Compound  Symmetry  Method  Width of the hyperbolic frequency range [eV]  Average imaginary part of the interband relative permittivity (800–2500 nm)
tetragonal LaCoSn3  I4mm, #107  r2SCAN  0.00  35
Cu2Ga2Al  Pmmn  r2SCAN  0.00  43
Sc2Fe3Rh  P63/mmc  r2SCAN  0.00  51
orthorhombic SrAl3  Pmmn, #59  r2SCAN  0.00  35
tetragonal TiNiAu  I4mm, #107  r2SCAN  0.10  15
tetragonal LaPdPtSi2  P4/nmm, #129  r2SCAN  0.00  33
tetragonal TaNb2Mo5  I4/mmm, #139  r2SCAN  0.00  33
orthorhombic Er2Ni3B6  Cmmm, #65  r2SCAN  0.00  36
MgCu2Zn9  P6/mmm  r2SCAN  0.00  43
monoclinic Mg4Cu2Ga5  P2/m, #10  r2SCAN  0.00  66
tetragonal SrLaZn2  P4/mmm, #123  r2SCAN  0.00  36
tetragonal VNi2Al3  P4/mmm, #123  r2SCAN  0.00  36
tetragonal YNi2Zn9  I41/amd, #141  r2SCAN  0.00  45
rhombohedral Y4PdPt2  R-3m, #166  r2SCAN  0.00  32
tetragonal Y3Ru2Sn  P4/mmm, #123  r2SCAN  0.00  28
orthorhombic La6Mg5Bi  Cmmm, #65  r2SCAN  0.00  36
Zr6PtSn2  P-62m  r2SCAN  0.00  30
rhombohedral ZnAl  R-3m, #166  r2SCAN  0.00  32
CaPt3P  P4mm  r2SCAN  0.00  24
Mn2Fe7  P-3m1  r2SCAN  0.00  26
Th3Al2C2  I4/mmm  r2SCAN  0.00  29
orthorhombic InSn4Se5  Immm, #71  r2SCAN+rVV10  0.00  24
tetragonal YAg2Al2  P4/nmm, #129  r2SCAN  0.00  28
monoclinic LaRhZn11  C2/m, #12  r2SCAN  0.00  58
orthorhombic Zr3RhSe  Cmcm, #63  r2SCAN  0.00  36
YPtSi  I41md  r2SCAN  0.00  30
NiRh3B2  C2/m  r2SCAN  0.00  44
BaMgRhSi  P4/nmm  r2SCAN  0.00  26
tetragonal Zr12RhIn3  P4/mmm, #123  r2SCAN  0.00  54
orthorhombic Sc2RhGa3  Fmmm, #69  r2SCAN  0.00  30
Ba2RhGa2  C2/m  r2SCAN  0.00  32
Zr2RuAg  P4/mmm  r2SCAN  0.00  34